formula	space group	system	method	remark	result
BiPTe	Pnma	-	DFT-r2SCAN	-	density 6.814 g/cm³; mean distance to the nearest neighbour 2.689 Å; lattice constant a 8.599 Å; lattice constant b 3.940 Å; lattice constant c 10.57 Å; mean distance from the P site to its 3 nearest neighbours 2.503 Å
Na2AlGaSSe3	P1	-	DFT-PBEsol	-	mean electron effective mass 0.23 m_e
gamma-ZrH	P42/mmc	+1.6% biaxial strain parallel to (001), zero out-of-plane strain	DFT-PBEsol	doubtful	density of states within about 0.2 eV of the Fermi level 0.547 states/eV per atom; mean Fermi velocity 3.112 10⁵ m/s
Au2SnSb2	R-3m	-	DFT-HSE06	-	volume 24.0 Å³/atom
MnRhCoAl	P-42m	-	PBEsol+DMFT	-	largest lasting moment of a d shell in the paramagnet 3.570 μB; largest instantaneous moment of a d shell 3.732 μB
Rh2Co8Ni	C2/m	-	DFT-r2SCAN	-	formation energy 0.00 eV/atom
LaLiIn5	P4/mmm	-	r2SCAN+SOC	-	density of states within about 0.2 eV of the Fermi level 0.378 states/eV per atom
Mg2CdZnS4	P3m1	+1.2% equibiaxial strain in (0001)	DFT (LDA)	-	hole mass (harmonic mean over directions) 0.595 m_e